First-principles data

[HSE06 on r2SCAN+rVV10 geometries] Si-doped t-ZrO2 (P42/nmc) at 6.25% of cation sites, with dopants filling successive neighbouring cation planes perpendicular to the polar-phase c axis, Zr30Si2O64 cell at its equilibrium lattice parameters (remark: the same calculation in r2SCAN+rVV10 missed its lab check): energy relative to the polar Pca21 phase = -54.6 meV per formula unit
[DFT-LDA] tetragonal (P42/nmc) Hf0.5Zr0.5O2 with La on 6.25% of the cation sites and F on 3.12% of the anion sites, stress-free, one quasi-random Hf15Zr15La2O62F2 cell (remark: the same calculation in r2SCAN+rVV10 missed its lab check): energy relative to the polar Pca21 phase = 25.4 meV per formula unit
[HSE06 on r2SCAN+rVV10 geometries] tetragonal (P42/nmc) ZrO2 with Ca on 3.12% of the cation sites and Ta on 6.25% of the cation sites, stress-free, one quasi-random Zr29Ta2CaO64 cell (remark: the same calculation in r2SCAN+rVV10 missed its lab check): energy relative to the polar Pca21 phase = 28.5 meV per formula unit
[DFT-LDA] non-polar orthorhombic (Pbcn) HfO2 with Y on 6.25% of the cation sites and Nb on 6.25% of the cation sites, stress-free, one quasi-random Hf28Y2Nb2O64 cell (remark: not checked against measurements): energy relative to the polar Pca21 phase = 119.5 meV per formula unit
[HSE06 on r2SCAN+rVV10 geometries] monoclinic (P21/c) ZrO2 with uncompensated vacancies on 6.25% of the O sites, stress-free, Zr32O60 cell (remark: not checked against measurements): energy relative to the polar Pca21 phase = -50.7 meV per formula unit
[HSE06 on r2SCAN+rVV10 geometries] Hf0.5Zr0.5O2 + 9.38 at.% Ba (cation basis), orthorhombic Pbca, antipolar, with 4.69% of O sites empty to balance the dopant charge, zero stress, one Zr15Hf14Ba3O61 special quasirandom structure (SQS) (remark: not checked against measurements; a more distorted form of the stress-free polar phase is lower): energy relative to the polar Pca21 phase = -10.3 meV per formula unit
[GGA-PBEsol] tetragonal (P42/nmc) Hf0.5Zr0.5O2 with Al on 6.25% of the cation sites, Si on 3.12% of the cation sites and compensating vacancies on 1.56% of the O sites, stress-free, one quasi-random Zr15Hf14Al2SiO63 cell (remark: the same calculation in r2SCAN+rVV10 missed its lab check; the polar phase is strongly distorted; the tetragonal cell is distorted, and is tetragonal only on average): energy relative to the polar Pca21 phase = -31.2 meV per formula unit
[r2SCAN+rVV10] monoclinic (P21/c) Hf0.5Zr0.5O2 with C on 3.12% of the cation sites, stress-free, one quasi-random Zr16Hf15CO64 cell (remark: not checked against measurements): energy relative to the polar Pca21 phase = -40.3 meV per formula unit
[GGA-PBEsol] antipolar orthorhombic (Pbca) HfO2 with Ca on 9.38% of the cation sites and compensating vacancies on 4.69% of the O sites, stress-free, one quasi-random Hf29Ca3O61 cell (remark: not checked against measurements; the polar phase is strongly distorted; a more distorted form of the stress-free polar phase is lower): energy relative to the polar Pca21 phase = -12.5 meV per formula unit
[r2SCAN+rVV10] P21/c monoclinic phase of ZrO2 with Yb dopants at 12.5% of cation sites and charge-neutralizing O vacancies at 3.12% of sites, zero stress, one Zr28Yb4O62 special quasirandom structure (SQS) (remark: not checked against measurements): energy relative to the polar Pca21 phase = -17.9 meV per formula unit
[HSE06 on r2SCAN+rVV10 geometries] antipolar orthorhombic (Pbca) ZrO2 with Y on 3.12% of the cation sites and F on 1.56% of the anion sites, stress-free, one quasi-random Zr31YO63F cell (remark: not checked against measurements): energy relative to the polar Pca21 phase = -6.2 meV per formula unit
[r²SCAN] Te-doped orthorhombic Pbcn HfO2 with 6.25% of cation sites doped, zero stress, one Hf30Te2O64 special quasirandom structure (SQS) (remark: not checked against measurements): energy relative to the polar Pca21 phase = 32.4 meV per formula unit